r²SCAN on HSE06 geometries predicts that a Va_O-Si_Hf pair in monoclinic hafnium oxide [P21/c] (charge -1, spin 1/2, on the O site with 3 Hf at a mean 2.08 Å, about C1 symmetry, nucleus: Hf with 6 O at 2.02 to 2.20 Å, 3.42 Å from the atom with the most spin) has an integrated spin magnetization in the atom's Voronoi volume of 0.036 electrons.
HSE06 hybrid DFT gives B on Si's site next to interstitial Mn in diamond cubic Si [Fd-3m] (charge +1, spin 5/2, about C3v symmetry, nucleus: Si with 1 B at 2.09 Å and 3 Si at 2.39 Å, 4.3 Å from the atom with the most spin) an integrated spin magnetization in the atom's Voronoi volume of 0.013 electrons, a s-orbital spin population in the atom's PAW sphere of 0.003 electrons, a net p-electron spin within the atom's projector augmented-wave sphere of 0.001 electrons and a d-projected spin magnetization within the atom's PAW sphere of 0.003 electrons.
r²SCAN on HSE06 geometries predicts that a F_O-F_O pair in alpha-quartz silica [P3221] (charge -1, spin 1/2, about C1 symmetry, nucleus: F with 1 Si at 1.58 Å, part of the defect, 3.09 Å from the atom with the most spin) (remark: this charge is never the stable one) has an integrated spin magnetization in the atom's Voronoi volume of 0.000 electrons.
DD-PBE0 on HSE06 geometries gives a H_i-Va_C pair in beta-silicon carbide (3C polytype, charge 0, spin 1/2, about C2v symmetry, nucleus: Si with 4 C at 1.89 Å, 3.01 Å from the atom with the most spin, mean of 2 alike) an integrated spin magnetization in the atom's Voronoi volume of 0.017 electrons.